Th2Pd2In (P4/mbm), (100) surface, 3.9 Å film | PBEsol | mean density of states in a window of roughly ±0.2 eV centred on EF: 1.179 states/eV per atom
La4Cu4O4SSe3 (P4mm, #99), neutral Vac_O, 32 atoms/cell | evGW@r2SCAN (remark: doubtful) | computed largest spacing between adjacent energy levels near the Fermi level: 2.210 eV
Hg2Zn3S5 (Imm2, #44), (100) facet, 5.9-Å-thick slab | HSE06 | CBM depth below vacuum: 3.85 eV
Sc2In2GaN5 (C2/m, #12), (110) facet, 12.1-Å-thick slab | HISS (remark: doubtful: it includes the strain energy of another functional's geometry) | specific surface energy: 2.25 J/m^2